First-principles data

Task: estimate the EAM (force field) result for Fe6PtNi (Fm-3m).
Answer: bulk modulus K 140 GPa

Q: What does DFT-LDA give for TiCaCl₆ (R3̄)?
A: The bulk modulus K is 36 GPa.